Calculated properties

PET-OMat-S (machine-learned potential) run on 9R-ZnS finished: energy of formation = -0.82 eV/atom; vs experiment: ZnS (sphalerite, F-43m): formation enthalpy -205.98 kJ/mol (298.15 K)